| compound | space group | case | theory | remark | result |
|---|---|---|---|---|---|
| TiSi2 | Cmcm | Cl migration by the interstitial mechanism, on the way Cl takes a site of Si and pushes that atom out, at the highest saddle for diffusion in three dimensions, Cl next to 3 Si and 4 Ti, host Si displaced off the lattice sites | DFT-r2SCAN | - | Bader charge on Cl -0.98 e; chlorine atomic volume V from Bader partitioning 16.1 Å³ |
| (111)-oriented TiN with one NH on every N site of the next growth layer | - | Cl atom (in ClH2Si; bonded to Si; accepting 2 H bonds from N) of the adsorbed product of the step N-H* + SiH2Cl2 → N-SiH2Cl* + HCl, coverage 1.08 per nm² | r2SCAN on r2SCAN+rVV10 geometries | an idealized termination; the product may have lower forms | Bader charge on Cl in the ground state -0.78 e |
| C-type (bixbyite) In2O3(111) without adsorbates | - | Cl atom (bonded to 2 In of the surface) of reacted HCl (split into Cl (on In) and H (on O)), coverage 0.56 per nm² | r2SCAN on r2SCAN+rVV10 geometries | other products may be lower | Bader charge on Cl in the ground state -0.68 e; net Bader charge of the core-ionized chlorine atom, core-hole charge included 0.02 e; adsorbate's uptake of Bader electrons in response to core ionisation (overstates the charge transfer) 0.29 |
| bare Al(111) | - | Cl atom (bonded to Ta, and to Al of the surface; Cl-Ta 2.50 Å, Cl-surface Al 2.32 Å; one of 2 alike) of intact adsorbed TaCl5, coverage 0.91 per nm² | r2SCAN on r2SCAN+rVV10 geometries | - | Bader charge on Cl in the ground state -0.75 e; net Bader charge of the core-ionized chlorine atom, core-hole charge included -0.11 e; adsorbate's uptake of Bader electrons in response to core ionisation (overstates the charge transfer) 0.66 |
| adsorbate-free Ge(100) with buckled Ge-Ge dimers in a p(2×2) arrangement | - | Cl atom (bonded to Ge of the surface) of reacted PCl3 (split into Cl2P (on Ge) and Cl (on Ge)), coverage 0.78 per nm² | r2SCAN on r2SCAN+rVV10 geometries | other products may be lower | Bader charge on Cl in the ground state -0.57 e; net Bader charge of the core-ionized chlorine atom, core-hole charge included 0.07 e; adsorbate's uptake of Bader electrons in response to core ionisation (overstates the charge transfer) 0.30 |
| clean (111) surface of palladium | - | Cl atom (in Cl3Si; bonded to Si, and to Pd of the surface) of reacted Si2Cl6 (split into Cl3Si (on Pd), 2 × Cl (on Pd) and ClSi (on Pd)), coverage 0.95 per nm² | r2SCAN on r2SCAN+rVV10 geometries | other products may be lower | Bader charge on Cl in the ground state -0.64 e; net Bader charge of the core-ionized chlorine atom, core-hole charge included -0.05 e; adsorbate's uptake of Bader electrons in response to core ionisation (overstates the charge transfer) 0.68 |
| one chlorine atom introduced into the amorphous Ta4N structure | - | in one cell, at the highest saddle of the easiest endless path, with nearby atoms Ta 2.26, Ta 2.26, Ta 2.40, Ta 2.44 Å away | DFT-r2SCAN | a learned potential made the glass | Cl Bader charge -1.04 e; estimated chlorine partial volume v_Cl 16.7 Å³; displacement of the most displaced host atom (Ta) 0.53 Å |
| NH2/H-terminated AlN(10-10) (one NH2 on each top-layer Al, one H on each top-layer N) | - | Cl atom (in Cl3Ti; bonded to Ti) of the adsorbed product of the step N-H* + TiCl4 → N-TiCl3* + HCl, coverage 1.08 per nm² | r2SCAN on r2SCAN+rVV10 geometries | the product may have lower forms | Bader charge on Cl in the ground state -0.63 e; net Bader charge of the core-ionized chlorine atom, core-hole charge included 0.08 e; adsorbate's uptake of Bader electrons in response to core ionisation (overstates the charge transfer) 0.28 |